{"compound": "adsorbed SiH3OCH3 on ZrSi2(021) (axes c < a < b) with Si termination", "method": "rev-vdW-DF2", "remark": "this method missed its lab check on binding energies", "Gibbs adsorption energy within the harmonic approximation at 200 °C and 10 Pa [eV]": 0.49, "Gibbs adsorption energy within the harmonic approximation at 300 °C and 10 Pa [eV]": 0.78, "Gibbs adsorption energy within the harmonic approximation at 400 °C and 10 Pa [eV]": 1.07}
{"compound": "AlI3 on η2-CuAl(001) with mixed Al/Cu termination (cell axes ordered b < c < a)", "method": "rev-vdW-DF2", "remark": "this method missed its lab check on binding energies", "Gibbs adsorption energy within the harmonic approximation at 200 °C and 10 Pa [eV]": -1.16, "Gibbs adsorption energy within the harmonic approximation at 300 °C and 10 Pa [eV]": -0.90, "Gibbs adsorption energy within the harmonic approximation at 400 °C and 10 Pa [eV]": -0.63}
{"compound": "Ru(Me-amd)2(CO)2 adsorbed on Al-terminated RuAl(100)", "system": "Me-amd: N,N'-dimethylacetamidinate", "method": "rev-vdW-DF2", "remark": "this method missed its lab check on binding energies", "Gibbs adsorption energy within the harmonic approximation at 300 °C and 10 Pa [eV]": -0.08, "Gibbs adsorption energy within the harmonic approximation at 400 °C and 10 Pa [eV]": 0.28}
{"compound": "Al(CH3)I2 adsorbed on Al-terminated D023-ZrAl3(110)", "method": "rev-vdW-DF2", "remark": "this method missed its lab check on binding energies; some starts fell apart, so it may be short-lived", "Gibbs adsorption energy within the harmonic approximation at 200 °C and 10 Pa [eV]": -0.60, "Gibbs adsorption energy within the harmonic approximation at 300 °C and 10 Pa [eV]": -0.31, "Gibbs adsorption energy within the harmonic approximation at 400 °C and 10 Pa [eV]": -0.03}
{"compound": "Co(tmeda)Cl2 adsorbed on Si-terminated CoSi2(111)", "system": "tmeda: tetramethylethylenediamine", "method": "r2SCAN+rVV10//rev-vdW-DF2", "remark": "the same calculation in rev-vdW-DF2 missed its lab check on binding energies; some starts fell apart, so it may be short-lived", "Gibbs adsorption energy within the harmonic approximation at 200 °C and 10 Pa [eV]": -0.76, "Gibbs adsorption energy within the harmonic approximation at 300 °C and 10 Pa [eV]": -0.45, "Gibbs adsorption energy within the harmonic approximation at 400 °C and 10 Pa [eV]": -0.15}
{"compound": "AlCl2I adsorbed on Al/Cu-terminated θ-CuAl2(101)", "method": "RPBE//rev-vdW-DF2", "remark": "the same calculation in rev-vdW-DF2 missed its lab check on binding energies", "Gibbs adsorption energy within the harmonic approximation at 200 °C and 10 Pa [eV]": 0.47, "Gibbs adsorption energy within the harmonic approximation at 300 °C and 10 Pa [eV]": 0.72, "Gibbs adsorption energy within the harmonic approximation at 400 °C and 10 Pa [eV]": 0.98}